DFT results

Crystal  Symmetry  Case  Theory  Strain energy Es [meV atom⁻¹]  Average in-plane stress (σxx + σyy)/2 (tensile > 0) [GPa]
W₂MoS₃Se₃  Cm, #8  under biaxial strain of -1.6% in the (001) plane  PET-OMat-S+D3(BJ) (machine-learned potential)  4.436  -2.452